{"compound": "Zr2PbC MAX phase", "system": "r2SCAN structure", "method": "r2SCAN meta-GGA", "average carrier speed at the Fermi level [×10⁵ m/s]": 6.93}
{"compound": "La5Ru3Al2", "space_group": "I213", "system": "r2SCAN structure", "method": "GGA-PBEsol", "average carrier speed at the Fermi level [×10⁵ m/s]": 2.45}
{"compound": "Zr2Al4C5", "space_group": "R-3m", "system": "r2SCAN structure", "method": "r2SCAN meta-GGA", "average carrier speed at the Fermi level [×10⁵ m/s]": 4.41}
{"compound": "Chevrel phase InMo6S8", "system": "r2SCAN structure", "method": "r2SCAN meta-GGA", "average carrier speed at the Fermi level [×10⁵ m/s]": 2.24}